Formula, Symmetry, Method, Remark, Result
ZnC6H2O4N2·2H2O, "P-1, No. 2", r²SCAN+rVV10, without LO-TO splitting, top optical phonon 3390 cm-1
Mg2ScNbO6, "R3, No. 146", r2SCAN, -, elastic constant (C11) 305 GPa; elastic constant (C12) 127 GPa; elastic constant (C13) 98.2 GPa; elastic constant (C33) 270 GPa; elastic constant (C44) 87.9 GPa; elastic constant (C14) 9.4 GPa